DFT results

* Pb2ZrTiO6 (space group P4/mmm), at 5 GPa, started as Cmmm: PBEsol theoretical bandgap 2.22 eV
* orthorhombic AsIn3P2 (space group C2221): LDA (remark: doubtful: it includes the strain energy of another functional's geometry) enthalpy of formation -0.19 eV per atom